Formula; Space group; Functional; G_Hill [GPa]; Hill Young's modulus EH [GPa]; Elastic stiffness c11 [GPa]; Elastic stiffness c12 [GPa]; Elastic stiffness c13 [GPa]; Elastic stiffness c33 [GPa]
Ca3Ag3PBi2; P-6; PET-OMat-S (machine-learned potential); 24.92; 64.00; 78.14; 31.25; 36.19; 82.10